{"compound": "the aqueous equilibrium [Cr(H2O)6]³⁺ + C2H8N2 ⇌ [Cr(C2H8N2)(H2O)4]³⁺ + 2 H2O", "system": "ligand, in any protonation state: ethylenediamine", "method": "ωB97M-V/SMD//B3LYP-D4 with no outer waters", "remark": "this method missed its lab check; the method's mean absolute error on like measurements is 8.1 log units", "log K for binding at 25 °C": 18.0, "standard molar Gibbs energy of reaction at 25 °C [kJ mol⁻¹]": -102.8}
{"compound": "the aqueous equilibrium [Zn(H2O)6]²⁺ + Br⁻ ⇌ [ZnBr(H2O)5]⁺ + H2O", "method": "r²SCAN-D4/SMD//B3LYP-D4 with 12 explicit outer waters", "remark": "the same calculation in ωB97M-V/SMD missed its lab check; the method's mean absolute error on like measurements is 1.9 log units", "log K for binding at 25 °C": -0.4}
{"compound": "aqueous equilibrium [AgI2]⁻ + I⁻ ⇌ [AgI3]²⁻", "method": "ωB97M-V/SMD//B3LYP-D4 with no outer waters", "remark": "this method missed its lab check; the method's mean absolute error on like measurements is 8.1 log units", "log K for binding at 25 °C": 1.2, "standard molar Gibbs energy of reaction at 25 °C [kJ mol⁻¹]": -6.9}
{"compound": "[RhCl₅(H₂O)]2- + Cl- = [RhCl₆]3- + H₂O (aqueous)", "method": "PBE0-D3(BJ)/SMD//B3LYP-D4 with 12 explicit outer waters", "remark": "the same calculation in ωB97M-V/SMD missed its lab check; the method's mean absolute error on like measurements is 2.2 log units", "log K for binding at 25 °C": -5.5}